Computed values

We ran HSE06 on HfO8Ti3 [Cm] and found that its calculated bandgap energy is 4.5 eV. When FeNiPt2 [P4/mmm] (at 4.5 GPa) is calculated with PBE, the relative volume change is -2.002 %. When O4SiSn [F222] (biaxially strained by -3% in the (001) plane, cell otherwise fixed) is calculated with PBE (remark: doubtful), the directionally averaged hole effective mass (harmonic mean) is 2.159 m_e. When Cl2CsK [Cmcm] is calculated with PET-MAD-S 1.6 (machine-learned potential), the B0 is 16 GPa.